We ran DFT (PBEsol) on C1 Nb1 Ru1 V1 in P-3m1 and found that its volume is 12.4 Å³/atom.
When Al2 Ga3 P2 Sb3 in R3m is calculated with r2SCAN meta-GGA, the hole mass (harmonic mean over directions) is 0.163 m_e.